Calculated properties

According to HSE06+D3(BJ), H_i near the a-SiO$_{2}$/1L-MoS$_{2}$ interface (0.4 Å deep on the ML MoS$_{2}$ side of interface 2, +1 charge state bonded to 1 O, -1 charge state bonded to 1 S) (remark: one site in one model; a metastable level; this method missed its lab check) has a transition level above valence band of monolayer MoS2 (0/-1) of 1.80 eV, a transition level below conduction band of monolayer MoS2 (0/-1) of 0.32 eV, a transition level above valence band of amorphous SiO2 (0/-1) of 4.58 eV and a transition level below conduction band of amorphous SiO2 (0/-1) of 2.90 eV.
At the HSE06+D3(BJ) level, S_O near the interface of monolayer MoS$_{2}$ capped with amorphous Al$_{2}$O$_{3}$ (within a-Al$_{2}$O$_{3}$, 3.6 Å beyond interface 1, first shell of 3 Al) (remark: one site in one model; a metastable level; includes a wider rearrangement of the stack; not converged with the cell's size; this method missed its lab check) shows a transition level above valence band of monolayer MoS2 (+2/+1) of 1.10 eV, a transition level below conduction band of monolayer MoS2 (+2/+1) of 1.02 eV, a transition level above valence band of amorphous Al2O3 (+2/+1) of 1.80 eV and a transition level below conduction band of amorphous Al2O3 (+2/+1) of 3.64 eV.